Computed values

Pd$_6$MnSc [P4/mmm] / r2SCAN / volume 15.3 Å³ per atom
ThTiO4 [I41/amd] / r2SCAN / volume 14.9 Å³ per atom
Bi$_2$AcNa$_3$Se$_6$ [C2/m] / r2SCAN+rVV10 / volume 27.6 Å³ per atom
InY$_2$Ge$_2$ [Cmmm] / r2SCAN / volume 23.4 Å³ per atom
ordered AgTe$_{0.5}$SeS$_{0.5}$ [Cmc2$_1$] / r2SCAN+rVV10 / volume 27.3 Å³ per atom
Al$_4$Co$_5$Si [P4/mmm] / r2SCAN / volume 11.1 Å³ per atom
Co$_2$CdSe$_4$ [Fd$\bar{3}$m] / r2SCAN / volume 19.9 Å³ per atom
Pu$_3$Br$_3$F$_5$ [P$\bar{6}$2m] / r2SCAN+U / volume 24.8 Å³ per atom